AuAl₂ (Fm3̄m), migration of the sulfur interstitial, kick-out geometry at rest (S replaces Au, which is ejected), at the highest saddle point of 3D diffusion, nearest neighbours 2 Al + 2 Au, Al host atoms relaxed off their sites | r2SCAN | shortest sulfur-aluminum distance 2.19 angstrom | shortest sulfur-gold distance 2.35 angstrom | d(S–V_Al) with the vacancy at the nearest ideal Al site 1.53 angstrom | S jump distance 2.00 angstrom